Formula	Symmetry	Case	Functional	E_form [eV/atom]
Fe3GaC	Pm-3m, cubic	-	DFT-PBE	-0.04
ordered CdSe0.25Te0.75	C2/m, monoclinic	-	DFT (LDA)	-0.25
MgCdZn2O4	P3m1, trigonal	P3m1-ordered, unlike-pair fraction 30%	MACE-MPA-0 (machine-learned potential)	-1.74
ordered SnSe0.25Te0.75	P4/mmm, tetragonal	-	DFT-PBEsol	-0.31
NaTlF4	R-3m, rhombohedral	-	DFT (LDA)	-2.36
Sr2MgWO6	P4/mbm, tetragonal	-	DFT-PBEsol	-2.69
delafossite-type CuTaN2	-	-	LAK	-0.78
OsCo	Pm-3m, cubic	-	PET-OMat-S (machine-learned potential)	0.38
Li2Cd2NAs	R3m, rhombohedral	-	PET-OMat-S (machine-learned potential)	-0.15
Ti2AgZn	P4/mmm, tetragonal	-	DFT-PBEsol	-0.08
ordered Sc0.8Ga0.2N	R-3m, rhombohedral	-	PET-OMAD-S (machine-learned potential)	-1.71
MnCo2Pd	P4mm, tetragonal	-	DFT-PBE	0.01